## Al0.67Sc0.33N (wurtzite), Gd content 16.7% of cation sites, σ = 0, single SQS configuration, Al24Sc16Gd8N48
hybrid DFT (HSE06) results
remark: the same calculation in r2SCAN+rVV10 missed its lab check
electromechanical coupling kt²: 23.3 %

## Ga0.75Sc0.25N (wurtzite), La content 2.08% of cation sites, σ = 0, single SQS configuration, Ga35Sc12LaN48
r2SCAN+rVV10 results
remark: not checked against measurements
electromechanical coupling kt²: 7.6 %